At the r²SCAN level, PaNbO5 (Pnma) shows a G-modulus of 77 GPa and a modulus of elasticity of 203 GPa.
At the r2SCAN+rVV10 level, CsDyCdTe3 (Cmcm) (temperature: 300) shows a phonon thermal conductivity κph in the direction where it is highest, from the Boltzmann equation with r2SCAN at 300 K of 1.59 W/(m·K), an isotropic average of the lattice thermal conductivity tensor at 300 K without isotopic disorder (phonon Boltzmann equation, r2SCAN meta-GGA) of 1.07 W/(m·K), a four-phonon contribution to the total scattering rate of heat-carrying phonons at 300 K (BTE, r2SCAN) of 13.0 %, a phonon mean-free-path at a normalised accumulated thermal conductivity of 0.5 at 300 K (Peierls–Boltzmann equation, r²SCAN) of 15.5 nm, a κ_lat along the a axis at 300 K from the phonon Boltzmann equation in r2SCAN of 1.59 W/(m·K) and a κ_lat,b (300 K, BTE, r2SCAN) of 0.46 W/(m·K).
At the r2SCAN with the coupling to phonons level, LiMo4N5 (R3m) shows a Sommerfeld constant γ from r2SCAN of 22.65 mJ/(mol K²).
At the Boltzmann equation in PET-OMat, on a structure that the potential relaxed and DFT didn't level, Ca3Fe2N4 (C2/c) (temperature: 300) shows a coherence fraction κC/κL at 300 K (MLIP, BTE) of 9.99 %, a four-phonon scattering fraction for heat-carrying phonons at 300 K (BTE, MLIP) of 6.0 %, a thermal-conductivity-weighted median phonon mean free path at 300 K from the BTE with a machine-learning interatomic potential of 33.2 nm, an aa component of the lattice thermal conductivity tensor at 300 K (phonon Boltzmann equation, ML interatomic potential) of 4.70 W/(m·K), a MLIP-based phonon thermal conductivity in the b direction at 300 K from Boltzmann transport theory of 4.95 W/(m·K) and a lattice thermal conductivity along the c axis at 300 K (BTE, MLIP) of 4.79 W/(m·K).